First-principles data

When RuNi$_2$AgCu$_4$ in R$\bar{3}$m, no. 166 is calculated with PBEsol+DMFT, the largest lasting moment of a d shell in the paramagnet is 0.481 μB, the largest instantaneous moment of a d shell is 1.556 μB and the mass enhancement of the quasiparticles is 1.715.